When the gas-phase ligand exchange B(CH3)3 + Si(CH3)3(N(CH3)2) → B(CH3)2(N(CH3)2) + Si(CH3)4 is calculated with ωB97X-D3(BJ), the Δ‡S at 298 K and 1 bar (singlet PES, referenced to separated reactants) is -231.3 J/(mol K) and the zero-point energy correction to the activation enthalpy from separated reactants (singlet pathway) is 17.3 kJ/mol.